{"compound": "fcc Zr", "method": "rVV10", "electronic DOS in a window of about ±0.4 eV centered on the Fermi energy [states/eV per atom]": 1.518, "polycrystalline shear modulus in the Voigt-Reuss-Hill approximation [GPa]": 33.00, "aggregate Young's modulus Y (VRH) [GPa]": 88.52, "elastic stiffness constant C11 [GPa]": 149.2, "elastic stiffness constant C12 [GPa]": 47.65, "elastic stiffness constant C13 [GPa]": 81.78, "experiment": "Zr (P63/mmc): shear modulus = 34.3 GPa; Zr (hexagonal, P63/mmc): Young's modulus = 94.5 GPa (298 K)"}
{"compound": "La2PtAuGa4Al8", "space_group": "I4/mmm", "method": "GGA-PBEsol", "electronic DOS in a window of about ±0.4 eV centered on the Fermi energy [states/eV per atom]": 0.241, "polycrystalline shear modulus in the Voigt-Reuss-Hill approximation [GPa]": 55.23, "aggregate Young's modulus Y (VRH) [GPa]": 139.1, "elastic stiffness constant C11 [GPa]": 149.2, "elastic stiffness constant C13 [GPa]": 68.19, "elastic stiffness constant C33 [GPa]": 155.9}
{"compound": "Ta8Ru3Cu5", "space_group": "No. 99", "method": "HSE", "electronic DOS in a window of about ±0.4 eV centered on the Fermi energy [states/eV per atom]": 0.323}
{"compound": "orthorhombic URe2", "method": "HSEsol", "electronic DOS in a window of about ±0.4 eV centered on the Fermi energy [states/eV per atom]": 0.961}